Simulation summary

Formula & Space group & Theory & Polycrystalline transverse sound velocity [km s⁻¹] & θ$_{D}$ from elastic constants [K] \\
\hline
CsKMg$_{2}$SbAs & Imm2 & PET-OMat-S+D3(BJ) (machine-learned potential) & 1.881 & 197.7 \\